HSE06 on r2SCAN geometries predicts that a Zn atom (bonded to 5 O; 2.81 Å from the defect) at an O vacancy holding two H (charge 0; as two H on metals; the missing O was bonded to 3 In and 1 Zn; nearest metals Zn at 1.9 Å, In at 2.2 Å, In at 2.2 Å, In at 2.3 Å and Zn at 3.0 Å) in a-InGaZnO4 (remark: such values missed their lab check; a learned potential made the glass) has a C_Q (e²qQ/h) of ⁶⁷Zn of 23.7 MHz.